Calculated properties

A C interstitial in 4H-carborundum (space group P63mc, #186) (4H polytype, charge 0, spin 1, about Cs symmetry, nucleus: C with 1 C at 1.36 Å and 2 Si at 1.78 Å, part of the defect, 1.36 Å from the atom with the most spin) was studied in r2SCAN on HSE06 geometries (remark: in a test radical the isotropic part was over 25% off the all-electron value), where its ¹³C isotropic hyperfine parameter a_iso equals 36.9 MHz and its ¹³C anisotropic hyperfine parameter b (A∥ = a + 2b) equals 25.7 MHz.